Simulation summary

Fm-3m Au(111) on P-421m BaTe3(100) | r²SCAN+rVV10 with HSE06 band edges (remark: this method failed a lab check: a barrier's change between two metals on one substrate) | electron barrier: 0.480 eV | hole barrier: 0.902 eV
monoclinic LaTaO$_{4}$(001) contacted by δ-NbN(100) | r²SCAN+rVV10 with HSE06 band edges (remark: this method failed a lab check: a barrier's change between two metals on one substrate) | electron barrier: 1.14 eV | hole barrier: 3.86 eV
Fm-3m Ag(111) on P63/mmc MoTe2(0001) | r²SCAN+rVV10 with HSE06 band edges (remark: this method failed a lab check: a barrier's change between two metals on one substrate) | electron barrier: 0.303 eV | hole barrier: 0.905 eV
cubic AlP(110) contacted by cubic La(100) | r²SCAN+rVV10 with HSE06 band edges (remark: this method failed a lab check: a barrier's change between two metals on one substrate) | electron barrier: 0.622 eV | hole barrier: 1.64 eV
Pm-3m RuAl(100) on C2/c ZnSiO3(110), fit 2 | r²SCAN+rVV10 with HSE06 band edges (remark: this method failed a lab check: a barrier's change between two metals on one substrate) | electron barrier: 2.26 eV | hole barrier: 3.29 eV
tetragonal CuGaTe$_{2}$(110) contacted by tetragonal TiAl$_{3}$(101) | r²SCAN+rVV10 with HSE06 band edges (remark: this method failed a lab check: a barrier's change between two metals on one substrate) | electron barrier: 0.575 eV | hole barrier: 0.625 eV
trigonal Er$_{2}$O$_{2}$Se(0001) contacted by fcc Cu(111) | r²SCAN+rVV10 with HSE06 band edges (remark: this method failed a lab check: a barrier's change between two metals on one substrate; 4f levels left out) | electron barrier: 1.70 eV | hole barrier: 1.27 eV
tetragonal BiOF(001) contacted by trigonal Ta$_{2}$C(0001) | r²SCAN+rVV10 with HSE06 band edges (remark: this method failed a lab check: a barrier's change between two metals on one substrate) | electron barrier: 0.458 eV | hole barrier: 3.75 eV
Fm-3m ThN(111) on C2/c Nb2O5(001) | r²SCAN+rVV10 with HSE06 band edges (remark: this method failed a lab check: a barrier's change between two metals on one substrate) | electron barrier: 0.269 eV | hole barrier: 3.84 eV
trigonal SiO$_{2}$(10-11) contacted by orthorhombic TiGe$_{2}$(001), coincidence cell 2 | r²SCAN+rVV10 with HSE06 band edges (remark: this method failed a lab check: a barrier's change between two metals on one substrate) | electron barrier: 3.67 eV | hole barrier: 4.20 eV
orthorhombic GeAsSe(001) contacted by tetragonal ZrH$_{2}$(112) | r²SCAN+rVV10 with HSE06 band edges (remark: this method failed a lab check: a barrier's change between two metals on one substrate) | electron barrier: 1.04 eV | hole barrier: 1.24 eV
α-GaGeTe(0001) contacted by tetragonal Ba$_{2}$Nb$_{5}$O$_{9}$(001) | r²SCAN+rVV10 with HSE06 band edges (remark: this method failed a lab check: a barrier's change between two metals on one substrate) | electron barrier: 0.00659 eV | hole barrier: 0.797 eV
h-YInO$_{3}$(10-10) contacted by cubic ScSe(100) | r²SCAN+rVV10 with HSE06 band edges (remark: this method failed a lab check: a barrier's change between two metals on one substrate) | electron barrier: -0.0647 eV | hole barrier: 3.64 eV
Im-3m W(110) on F-43m AlSb(110) | r²SCAN+rVV10 with HSE06 band edges (remark: this method failed a lab check: a barrier's change between two metals on one substrate) | electron barrier: 0.596 eV | hole barrier: 0.959 eV
cubic ZnS(110) contacted by cubic YbHg(110) | r²SCAN+rVV10 with HSE06 band edges (remark: this method failed a lab check: a barrier's change between two metals on one substrate) | electron barrier: 1.23 eV | hole barrier: 2.17 eV
CaSi/Si(111) | r²SCAN with HSE06 band edges | electron barrier: 0.678 eV | hole barrier: 0.441 eV